Simulation summary

## CsBi(CO3)2 in C2/c
HSE06 with spin-orbit coupling results
valley splitting of the valence edge in HSE06: 0.000 meV
share of Rashba's pattern in the conduction edge's spins in HSE06: 0.00 %
share of Rashba's pattern in the valence edge's spins in HSE06: 0.00 %